- clean (0001) surface of ruthenium, surface Ru atom (bonded to H and 9 Ru; level with the adsorbate-free surface's top heavy atom; one of 2 alike) beside intact adsorbed Ta(NtBu)(NEt2)3, adsorbed at an areal density of 0.63/nm²: r2SCAN on r2SCAN+rVV10 geometries ground-state Bader charge of Ru -0.01 e, Q_Bader of Ru (final state, incl. core-hole charge) -0.29 e
- OH/H-terminated Si₀.₅Ge₀.₅(100) (OH on Si and H on Ge of each dimer, alternating sides along the row), Ru atom (in O3Ru; bonded to 3 O, and to Ge of the surface) of reacted RuO4 (split into O2Ru (on Ge and Si), O (on Si) and O (on Ge and Si)), adsorbed at an areal density of 0.82/nm²: r2SCAN on r2SCAN+rVV10 geometries (remark: one random arrangement of the alloy; other products may be lower; less sure, as electrons probably drifted into a level that the hole pulls down) Q_Bader of Ru (final state, incl. core-hole charge) 0.77 e, Bader electrons gained by the adsorbate upon core-hole creation (overestimates the charge transfer) 0.87